crystal  system  method  remark  result
bare TiN(100)  tricarbonyl(trimethylenemethane)ruthenium adsorbed on a full inhibitor layer of 1,2-ethanedithiol (bound by ethanedithiol → C2H5S2* + ½ H2; 3.4 per nm²), less one molecule per cell,, 1.78 nm² cell  r²SCAN+rVV10  the reference layer relaxed to a lower form  nearest-neighbour distance from the molecule's O to surface Ti 2.29 angstrom; vertical position of the precursor's Ru atom relative to the topmost non-hydrogen atom of the unperturbed layer, positive above 1.4 angstrom; q_Bader of the adsorbed molecule -0.08 e
a-SiO2 slab with 4.1 surface OH per nm²  bis(1-dimethylamino-2-propoxo)copper adsorbed on a full inhibitor layer of (dimethylamino)trimethylsilane (bound by SiMe3(NMe2) + H* → SiC3H9* + C2H7N; 2.8 per nm²), less one molecule per cell,, 1.45 nm² surface unit cell, gas-phase pressure of 10 Pa  transition-state theory on rev-vdW-DF2//r²SCAN+rVV10  not checked against measurements; one patch of a glass that a learned potential made; the slab has a lower form; with estimated vibrations  log10 θ_eq of the intact molecule at 250 °C, neglecting reactions -6.7
OH-covered m-HfO2(-111) (terminal hydroxyls: 2.3 nm⁻², bridging hydroxyls: 2.3 nm⁻²)  reaction [C6H6N]* + HfCl4 → Cl* + [C6H6N]HfCl3 at a full inhibitor layer of aniline (bound by aniline + OH* → C6H6N* + H2O; 4.6 per nm²), less one molecule per cell,, 1.31 nm² surface unit cell, gas-phase pressure of 10 Pa  transition-state theory on rev-vdW-DF2//r²SCAN+rVV10  not checked against measurements; from a constrained structure, not a true saddle; the top may be a constrained point on the way into the layer; with estimated vibrations  Arrhenius activation energy of the reaction from the adsorbed state at 250 °C 0.66 eV; log10 of the rate constant from the adsorbed state in s⁻¹ at 250 °C 6.8; log10(k_rev/s⁻¹) at 250 °C 8.9; base-10 logarithm of the reactive sticking coefficient, 250 °C -7.3
clean (10-10) facet of Ru  reaction Hf(NMe2)4 → C8H23HfN4* + H* (by C-H scission; Hf(NMe2)4 = tetrakis(dimethylamido)hafnium) at a full inhibitor layer of (dimethylamino)trimethylsilane (bound by SiMe3(NMe2) → SiC5H14N* + ½ H2; 2.2 per nm²), less one molecule per cell,, 0.92 nm² surface unit cell, gas-phase pressure of 10 Pa  transition-state theory on rev-vdW-DF2//r²SCAN+rVV10  not checked against measurements; crowded by its periodic images; its electronic state is in doubt; r2SCAN+rVV10's magnetism here may be an artefact; with estimated vibrations  Arrhenius activation energy of the reaction from the adsorbed state at 250 °C 0.31 eV; log10 of the rate constant from the adsorbed state in s⁻¹ at 250 °C 5.3
clean (110) facet of W  reaction C2F3O* + H2 → C2HF3O + H* at a full inhibitor layer of CF3COOH (bound by CF3COOH → C2OF3* + O* + ½ H2; 3.4 per nm²), lateral cell area: 1.48 nm²  optB88-vdW//r²SCAN+rVV10  r2SCAN+rVV10 missed its lab check on layers' densities and losses  energy barrier with respect to the adsorbed state 0.09 eV; saddle-point energy relative to the isolated reactants 0.11 eV; largest barrier from any local minimum along the path 1.06 eV; reaction energy before product desorption, relative to the separated reactants -0.34 eV; net reaction energy with reactants and products at infinite separation 1.66 eV; product desorption energy 2.00 eV
clean (110) facet of Cu  reaction C4H9S* → C4H9* + S* at a full inhibitor layer of butanethiol (bound by BuSH → C4H9S* + ½ H2; 5.6 per nm²), lateral cell area: 1.08 nm²  optB88-vdW//r²SCAN+rVV10  r2SCAN+rVV10 missed its lab check on layers' densities and losses; other bonds change too  energy barrier to reaction 1.18 eV
(2×1) oxygen-covered Mo(110) surface (½ ML in threefold sites)  tetrakis(ethylmethylamido)hafnium adsorbed, lateral cell area: 1.12 nm²  RPBE//r²SCAN+rVV10  not checked against measurements; crowded by its periodic images  energy of molecular adsorption, with negative values meaning bound 1.53 eV